First-principles data

r2SCAN predicts that Y3Mg2Rh3Zn in Amm2, #38 has an interband part of Im ε(ω) at a photon energy of 3 eV of 13 and an interband part of Im ε(ω) at a photon energy of 5 eV of 5.5.
r2SCAN gives Ba5Mg4Zn in P4/mmm an elastic shear modulus of 12.0 GPa, a modulus of elasticity in tension of 29.3 GPa, a Poisson's ratio σ of 0.22, a mass density of 3.51 g cm⁻³, a bulk modulus B of 17.6 GPa and a Ranganathan–Ostoja-Starzewski anisotropy index of 1.2.
r2SCAN predicts that Mn4C in Pm-3m has a stiffness matrix element C11 of 253 GPa, a stiffness matrix element C12 of 28.0 GPa and a stiffness matrix element C44 of 82.8 GPa.
r2SCAN gives BiTiS2 in R-3m, #166 a real part ε1 of the complex permittivity for 633 nm light of -1.7 and an imaginary permittivity ε″ at 633 nm of 8.2.
r2SCAN gives Li6BeO4 in P63mc, #186 a ⟨V_Bader⟩(Li) of 2.9 Å³, a ⟨V_Bader⟩(Be) of 1.3 Å³ and a ⟨V_Bader⟩(O) of 16.2 Å³.
r2SCAN gives Ba2NiRhIn6 in R-3m, #166 an electron occupation of the 5p subshell per barium atom of 5.9, an EF-referenced center of mass of the occupied Ba 5p partial DOS of -14.32 eV, an electron occupation of the 3d subshell per nickel atom of 8.9, an EF-referenced center of mass of the occupied Ni 3d partial DOS of -2.24 eV, an electron occupation of the 4d subshell per rhodium atom of 8.5 and an EF-referenced center of mass of the occupied Rh 4d partial DOS of -2.73 eV.
r²SCAN+rVV10 gives CePmO2I2 in P4mm, #99 a total magnetization excluding the 4f moments of promethium of 1 μB per formula unit and a magnetic polarization J without the 4f moments of promethium of 0.077 T.
r2SCAN gives Na2SrOsO6 in P21/c, #14 a hole effective mass perpendicular to the ab plane of 3.5 m_0, a m*h,b of 17 m_0 and a mh* along a of 22 m_0.
r2SCAN gives SrCu3As2 in C2/m, #12 an interband part of Im ε(ω) at a photon energy of 3 eV of 12 and an interband part of Im ε(ω) at a photon energy of 5 eV of 8.0.
r²SCAN+rVV10 predicts that Ga6GeTe10 in C2, #5 has an E_form of -0.34 eV per atom.
r2SCAN gives Mg5Ga4Ge in P4/mmm, #123 an unscreened Drude plasma energy of 9.19 eV, a minimum unscreened plasma energy over polarizations of 7.60 eV, a first (lowest) plasmon energy of 13.45 eV, a quasi-static Q_LSPR (−ε1/ε2) at 633 nm of 3.2, a solar absorptance at zero transmittance of 16 % and a light transmittance τv of a 10 nm layer of 27 %.
r²SCAN+rVV10 gives BaPdSb3 in Cmcm, #63 a width of the hyperbolic frequency range of 0.69 eV and a mean imaginary dielectric constant ε₂ due to interband transitions at wavelengths of 800 to 2500 nm of 33.
r2SCAN gives Zr5AuIn4 in P4/mmm, #123 a Bader partial charge averaged over Zr sites of 0.99 e, a Bader partial charge averaged over Au sites of -1.43 e and a Bader partial charge averaged over In sites of -0.87 e.
HSE06 gives 2H-MoTe2 a computed band gap of 1.19 eV. Experimentally, it has a band gap of 1.0 eV (single crystal, resistivity versus temperature).
r²SCAN shifted to the HSE06 gap predicts that TlPm(SeO3)2 in C2/c, #15 has a zero-frequency electronic refractive index of 1.94, an electronic dielectric constant of 3.77, an optical constant n at 589 nm of 1.99, a zero-frequency electronic birefringence Δn(0) of 0.115, a birefringence value (Δn) at λ = 589 nm of 0.125 and an Abbe's number of 30.
r2SCAN gives the 193Ir nuclear gamma resonance (NGR) spectrum of Y2IrPd3Ge4 in P-4m2, #115 an isomer shift (IS) at the Ir site relative to Ir metal of -0.46 mm/s.
r2SCAN gives LaMg2PtAu in I4mm, #107 an average volume per atom of 22.0 Å³ per atom.
r²SCAN + spin-orbit coupling predicts that Pb3(PO4)2 in C2/c, #15 has a valence-band spin splitting Δv of 0.00 meV, a spin-splitting coefficient αVB of 0.00 eV Å, a conduction-band spin splitting Δc of 0.00 meV and a linear spin-splitting coefficient of the conduction band of 0.00 eV Å.
r²SCAN+rVV10 predicts that Ca2Ag3Cl8 in C2/m has an E_form of -1.59 eV per atom.
r2SCAN gives NaCr3V2Se8 in C2/m, #12 an electric field gradient Vzz at Na of -0.55 ×10²¹ V/m², an EFG asymmetry parameter η at the Na site of 0.58, a Na quadrupolar coupling constant CQ (absolute value) of 1.39 MHz, a highest nuclear quadrupole resonance frequency of sodium of 0.731 MHz, an electric field gradient Vzz at V of 1.74 ×10²¹ V/m² and an EFG asymmetry parameter η at the V site of 0.74.
r2SCAN predicts that ZrCo6Ge6 in Immm, #71 has a Bader partial charge averaged over Zr sites of 1.58 e, a Bader partial charge averaged over Co sites of -0.18 e and a Bader partial charge averaged over Ge sites of -0.08 e.
r2SCAN gives Mg5Pd3Ag in P63/mcm a bulk resistivity times mean free path along the axis where the product is largest of 11.7 ×10⁻¹⁶ Ω m².
r²SCAN+rVV10 gives Cs2SnTe2Se in C2/m, #12 a Bader partial charge averaged over Cs sites of 0.79 e, a Bader partial charge averaged over Sn sites of 0.99 e, a Bader partial charge averaged over Te sites of -0.83 e and a Bader partial charge averaged over Se sites of -0.90 e.
r2SCAN predicts that GdScO3 in R-3 has an electric field gradient Vzz at Gd of 11.8 ×10²¹ V/m², an EFG asymmetry parameter η at the Gd site of 0.00, a Gd quadrupolar coupling constant CQ (absolute value) of 362 MHz, a highest nuclear quadrupole resonance frequency of gadolinium of 181 MHz, an electric field gradient Vzz at Sc of 1.56 ×10²¹ V/m² and an EFG asymmetry parameter η at the Sc site of 0.00.
r2SCAN gives Y2FeNiAl4 in Amm2, #38 a stiffness matrix element C11 of 156 GPa, a stiffness matrix element C12 of 86.5 GPa, a stiffness matrix element C13 of 43.4 GPa, a stiffness matrix element C22 of 157 GPa, a stiffness matrix element C23 of 58.7 GPa and a stiffness matrix element C33 of 133 GPa.
r²SCAN+U gives Ca2MnAsO6 in P21/m, #11 a Bader partial charge averaged over Ca sites of 1.61 e, a Bader partial charge averaged over Mn sites of 1.85 e, a Bader partial charge averaged over As sites of 2.84 e and a Bader partial charge averaged over O sites of -1.32 e.
r²SCAN+rVV10 gives Cs6AtBr5 in C2/m an electron occupation of the 5p subshell per cesium atom of 6.0, a band center ε_5p − E_VBM of occupied Cs states of -6.83 eV, an electron occupation of the 6p subshell per astatine atom of 5.7, a band center ε_6p − E_VBM of occupied At states of -0.07 eV, an electron occupation of the 4p subshell per bromine atom of 5.8 and a band center ε_4p − E_VBM of occupied Br states of -0.81 eV.
r²SCAN+rVV10 gives Sr3As2 in Pnma, #62 a density of states effective mass for electrons of 0.26 m_0, a Nc at 300 K of 3.3e+18 cm⁻³, an energy difference between the first and second conduction bands of 0.05 eV, a hole effective mass mh* of 0.98 m_0, a hole DOS effective mass of 1.3 m_0 and an effective density of states in the valence band at 300 K of 3.8e+19 cm⁻³.
r2SCAN gives La3YRh8 in R3m, #160 an electron occupation of the 5d subshell per lanthanum atom of 2.2, an EF-referenced center of mass of the occupied La 5d partial DOS of -2.64 eV, an electron occupation of the 4f subshell per lanthanum atom of 0.2, an EF-referenced center of mass of the occupied La 4f partial DOS of -1.83 eV, an electron occupation of the 4d subshell per yttrium atom of 1.9 and an EF-referenced center of mass of the occupied Y 4d partial DOS of -2.55 eV.
r2SCAN predicts that Y2Ru2Zn in Immm has a real part ε1 of the complex permittivity for 633 nm light of -0.04 and an imaginary permittivity ε″ at 633 nm of 17.
r2SCAN gives LiGdCu2F8 in I222, #23 a Gd atomic magnetic moment μ(Gd) of 6.86 μ_B and a Cu atomic magnetic moment μ(Cu) of -0.78 μ_B.
r²SCAN+rVV10 gives C20H30Se in C2 an electric field gradient Vzz at Se of -58.0 ×10²¹ V/m² and an EFG asymmetry parameter η at the Se site of 0.43.